DFT results

[rev-vdW-DF2] B2NP (P-6m2): bulk modulus B_0 = 91 GPa
[PET-OMat-S+D3(BJ) (machine-learned potential)] In4Se3S (P3m1): bulk modulus B_0 = 28 GPa
[LDA] ordered Sn0.5Ge0.5Bi2Se4 (C2/m): bulk modulus B_0 = 48 GPa
[EAM (force field)] Pt2CoFe (Fm-3m) (remark: not the ground state): bulk modulus B_0 = 240 GPa
[PET-OMat-S (machine-learned potential)] Al2GaSb3 (Imm2): bulk modulus B_0 = 48 GPa
[PET-OMAD-S (machine-learned potential)] ordered Hf0.5Zr0.5N (P-6m2): bulk modulus B_0 = 236 GPa
[optB88-vdW] zinc blende Sn0.5Ge0.5: bulk modulus B_0 = 45 GPa
[rigid-ion Morse (force field)] ordered CaZr0.5Ti0.5O3 (Pmm2) (remark: doubtful: it relaxed to a cell whose proportions differ from the given one's by over 8%): bulk modulus B_0 = 157 GPa
[PET-OMAD-S (machine-learned potential)] ordered Mg0.5Cd0.5In2Se4 (F-43m): bulk modulus B_0 = 56 GPa
[PET-OMat-S (machine-learned potential)] NiCo2Ag (Pmm2): bulk modulus B_0 = 150 GPa
[SevenNet-0 (machine-learned potential)] IrIn6Si2O8 (Fm-3m): bulk modulus B_0 = 87 GPa
[PBE+D3(BJ)] La2Se3 (R-3m): bulk modulus B_0 = 30 GPa